Calculated properties

We ran r²SCAN+rVV10 on SnGe4STe4 [R3m] (+1.5% biaxial strain in the (11-20) plane) and found that its electron effective mass m* is 0.24 mₑ.
When GeO$_3$Sn [Amm2, #38] is calculated with r2SCAN, the electron effective mass m* is 0.35 mₑ.
We ran PBEsol on NbO$_5$Ta [P2/m, #10] ((100) biaxial strain, ε = -0.5%) (remark: doubtful) and found that its electron effective mass m* is 0.66 mₑ.
We ran LDA on Ge$_2$S$_5$SbSc [P3m1, #156] and found that its electron effective mass m* is 0.76 mₑ.
When Lu$_2$O$_9$Sc$_3$Y [P3m1, #156] is calculated with MS2, the electron effective mass m* is 1.38 mₑ.
When CdCu$_3$O$_8$SiSn [R3m, #160] is calculated with r²SCAN+D3(BJ)-ATM, the electron effective mass m* is 2.20 mₑ.
We ran PBE on NbO$_{10}$Ta$_3$ [Pm, #6] ((001) biaxial strain, ε = -2.4%) and found that its electron effective mass m* is 0.60 mₑ.
When In2GaAl2Sb5 [Cm] is calculated with LDA, the electron effective mass m* is 0.03 mₑ.
When SSe$_3$W$_2$ [Cm, #8] ((100) biaxial strain, ε = -3%) is calculated with r²SCAN+rVV10 (remark: doubtful), the electron effective mass m* is 0.45 mₑ.
When BrCs$_2$F [P4/mmm, #123] is calculated with PBEsol, the electron effective mass m* is 0.41 mₑ.
We ran r2SCAN on AgHgS$_3$Sb [Cc, #9] and found that its electron effective mass m* is 0.78 mₑ.
We ran LAK on Be$_2$CdHgSe$_4$ [P3m1, #156] and found that its electron effective mass m* is 0.15 mₑ.
When GeSiO4 [I-4] (-3% uniaxial strain along [100]) is calculated with MS2, the electron effective mass m* is 0.54 mₑ.
When GaIn$_3$SSe$_3$ [P3m1, #156] ((0001) biaxial strain, ε = +1%) is calculated with r2SCAN, the electron effective mass m* is 0.11 mₑ.
When Pb$_5$STe$_4$ [I4/mmm, #139] (+3.38% shear deformation between [001] and [100]) is calculated with PBE, the electron effective mass m* is 0.17 mₑ.
When GeN$_2$OSi [Cm, #8] ([010] axis strained uniaxially by -1.5%) is calculated with PBE, the electron effective mass m* is 0.45 mₑ.
When CuRb$_5$Se$_3$ [P$\bar{6}$2m, #189] (+3% biaxial strain parallel to (11$\bar{2}$0), zero out-of-plane strain) is calculated with PBEsol (remark: doubtful: the gap is so narrow that the bands may be inverted), the electron effective mass m* is 0.20 mₑ.
When CuP2 [P21/c] is calculated with LDA, the electron effective mass m* is 0.65 mₑ.
When ScAlBN3 [P3m1] is calculated with r2SCAN (remark: doubtful), the electron effective mass m* is 2.21 mₑ.
When Sr2HfZrO6 [I4/m] is calculated with BLYP, the electron effective mass m* is 0.69 mₑ.
When Al$_3$As$_2$Sb [I$\bar{4}$m2, #119] is calculated with PBE, the electron effective mass m* is 0.11 mₑ.
When GeO$_6$SnZn$_2$ [R3, #146] ((0001) biaxial strain, ε = +1.5%) is calculated with PBE, the electron effective mass m* is 0.18 mₑ.
When SrMg2N2 [P4mm] (-1% uniaxial strain along [100]) is calculated with PBEsol, the electron effective mass m* is 0.23 mₑ.
When Cd$_4$S$_3$Se [P$\bar{4}$3m, #215] ([110] axis strained uniaxially by -1%) is calculated with PBE, the electron effective mass m* is 0.10 mₑ.